Calculated properties

Calculations on monoclinic La$_5$BaSb$_6$(010) surface (C2/m, no. 12) (13.9 Å thick film) with HSEsol (remark: doubtful: it includes the strain energy of another functional's geometry) yield a specific surface energy of 1.00 J/m^2.
With DFT-PBEsol, we obtain for monoclinic Cd$_2$MgSTe$_2$(010) surface (Cm, no. 8) (11.0 Å thick film) a specific surface energy of 0.32 J/m^2.